Q: What does r²SCAN give for an O atom (of a hydroxyl; neighbours Zn at 1.91 Å (which has 4 O), Zn at 1.97 Å (3 O); H at 1.002 Å; 1.0 Å from the defect) at interstitial H (charge -1; as a hydroxyl; nearest metals Zn at 2.4 Å, Zn at 2.5 Å, Zn at 2.7 Å, In at 3.2 Å and Ga at 3.3 Å) in low-density a-InGaZnO$_{4}$ model with ρ = 5.53 g·cm⁻³ (remark: such values missed their lab check; a learned potential made the glass; it may ionize in a larger cell; metals trap two of the electrons, and in HSE06 such forms are almost never as stable as charge +1; includes a lasting rearrangement of the glass; the sign means little, as η is near 1)?
A: The quadrupole coupling C_Q of ¹⁷O is -3.75 MHz and the field-gradient asymmetry η is 0.91.